Calculated properties

## the gas-phase dissociative ionization e⁻ + iPr-fmd → CH3CHNCHNCH(CH3)2 + CH3⁺ + 2 e⁻, parent molecule: the neutral radical of the N,N'-diisopropylformamidinato ligand
ωB97M-V//ωB97X-D3(BJ) results
remark: not checked against measurements
thermochemical threshold energy at 0 K: 10.84 eV

## gas-phase reaction NHCHCHNH → NHCHCN + H2
PBE0-D3(BJ) results
remark: the same calculation in ωB97M-V missed its lab check on main-group barriers
activation enthalpy at 298 K (one step): 391.0 kJ/mol
activation entropy at 298 K and 1 bar (one step): 10 J/(mol K)

## Ru (0001), bare, reaction MoO2Cl2 → MoO2Cl* + Cl* at a full inhibitor layer of (dimethylamino)trimethylsilane (bound by SiMe3(NMe2) → SiC5H14N* + ½ H2; 1.9 per nm²), less one molecule per cell,, 1.57 nm² cell, gas at 10 Pa
transition-state theory on optB88-vdW//r²SCAN+rVV10 results
remark: not checked against measurements; an upper limit; with estimated vibrations
log10 of the net rate per site in s⁻¹, ignoring competing reactions (250 °C): 4.2
log10 of the net rate per site in s⁻¹, ignoring competing reactions (400 °C): 4.2
log10 of the net rate per site in s⁻¹, ignoring competing reactions (550 °C): 4.1

## a bilayer of MoSSe (S-Mo-Se from the bottom) on WSe2 sliding from AbA BcB to AbA CaC stacking, sites lettered from the bottom, anions in capitals, strained to a common lattice
HSE06-D3(BJ) on r²SCAN+rVV10 geometries results
remark: not checked against measurements
change in the electrostatic potential step (vacuum above minus below): 107.8 mV
switchable 2D polarization (half the magnitude of the change in the vertical dipole per area): 0.477 pC/m

## bare Si(100) in the p(2×2) buckled-dimer reconstruction, N atom (bonded to 3 Si, and to Si of the surface) of intact adsorbed trisilylamine, coverage 0.85 per nm²
PBEsol ΔSCF on r²SCAN+rVV10 geometries results
remark: not checked against measurements; at best metastable, as a reacted form is lower
core-level N 1s binding-energy shift (relative to N bonded to 3 Si in gaseous SiH3(NSi2H6)): 0.16 eV

## HfO2:Ti (Pca2₁, Ti on 6.25% of cation sites), (001) film at -2% biaxial strain, one quasi-random Hf30Ti2O64 cell, uniform polarization reversal with oxygen crossing the cation planes, through Pbcm
DFT-r2SCAN results
remark: not checked against measurements
switching barrier: 143.6 meV per formula unit
energy of the reversed state relative to the start, with the dopants left in place: 0.1 meV per formula unit
spontaneous polarization (half the charge switched along c): 67.6 μC/cm²

## short-circuited capacitor of tetragonal P4mm PbTiO3(001) with Ir-terminated IrAl(001) electrodes, 17 cation planes thick, ending in TiO2, CsCl-type IrAl strained to fit the film, abrupt single-domain model, planes counted from the interface that the polarization points away from
r²SCAN+rVV10 results
remark: not checked against measurements; the electrode is strained by up to 8.3%
mean cation Bader charge in cation plane 1: 2.22 e
mean cation Bader charge in cation plane 2: 1.44 e
mean cation Bader charge in cation plane 3: 2.30 e
mean cation Bader charge in cation plane 4: 1.43 e
mean cation Bader charge in cation plane 5: 2.30 e
mean cation Bader charge in cation plane 6: 1.43 e

## monoclinic HfO2 (P21/c), N on O's site next to interstitial H, on the O site with 3 Hf neighbours at a mean 2.08 Å, net spin 1 μB at charge +3 and 0 μB at charge +2, in a metastable form at charge +2
DD-r²SCAN results
remark: one charge is never the lowest (negative U); it has rearranged away from the named sites; the pair isn't bound at some charges; the host also self-traps holes; such barriers missed their lab check, and real ones can be far lower
Marcus capture barrier (hole capture at charge +2): 0.13 eV